monoclinic TeSe2 (C2)
functional: r2SCAN+D4
net magnetization: 0.00 μB per atom

NaRaP (Pnma)
functional: DFT (r2SCAN)
heat of formation: -0.87 eV per atom

monoclinic CaMnO2 (C2/c)
functional: r2SCAN+U
heat of formation: -2.61 eV per atom

orthorhombic Tc2ZnSi3 (Amm2)
functional: DFT (r2SCAN)
heat of formation: -0.45 eV per atom

triclinic Sn2MoTe5 (P-1)
functional: r2SCAN+rVV10
cell volume per atom: 30.0 Å3/atom

orthorhombic YCoAl4 (Cmcm)
functional: DFT (r2SCAN)
cell volume per atom: 17.0 Å3/atom

Sc2Ti3IrO12 (P2/c)
functional: r2SCAN+U
net magnetization: 0.00 μB per atom

tetragonal SrHfS4(201) surface (P42/mmc)
functional: r2SCAN+rVV10
remark: perhaps lowered by a distortion
E_surf: 0.39 J/m^2

trigonal MgMn3Te6 (P-31c)
functional: r2SCAN with spin-orbit coupling in second variation
r2SCAN orbital moment on the atom with the largest magnetic moment: 0.035 μB

trigonal TiVAs2(01-12) surface (P-3m1)
functional: DFT (r2SCAN)
workfunction: 4.44 eV

tetragonal Mn4IrCu3 (P4mm)
functional: DFT (r2SCAN)
cell volume per atom: 13.2 Å3/atom

Ba2Mg3O5 (Cmc21)
functional: r2SCAN+rVV10
heat of formation: -2.90 eV per atom

cubic BaCr2O4 (Fd-3m)
functional: DFT (r2SCAN)
net magnetization: 0.86 μB per atom

NiAs-type magnesium telluride(20-23) surface
functional: r2SCAN+rVV10
remark: perhaps lowered by a distortion
E_surf: 0.10 J/m^2

orthorhombic NiMoO3 (Cmcm)
functional: DFT (r2SCAN)
calculated density: 6.81 g/cm³
formation energy with respect to competing phases: 50 meV atom⁻¹
cohesive energy: 5.45 eV per atom

tetragonal Li3Be2(PO4)F4 (P-4)
functional: DFT (r2SCAN)
cell volume per atom: 10.1 Å3/atom